DFT results

1. Ni1 Pd1 Pt2 Si4 [Pm, no. 6], +0.75% biaxial strain in the (001) plane: PBEsol lattice constant a 5.490 Å, lattice constant b 3.537 Å, lattice constant c 5.856 Å, density 9.749 g/cm³, mean distance to the nearest neighbour 2.376 Å, shortest distance from Pd to its first shell of neighbours 2.412 Å
2. CaF2 (calcium fluoride) [P4_2/mnm, no. 136]: PBE lattice constant a 5.236 Å, lattice constant c 3.584 Å, density 2.639 g/cm³, mean distance to the nearest neighbour 2.274 Å, shortest distance from Ca to its first shell of neighbours 2.274 Å, longest distance from Ca to its first shell of neighbours 2.291 Å; vs expt.: CaF2 (cubic, Fm-3m): density 3.18 g/cm³ (293 K)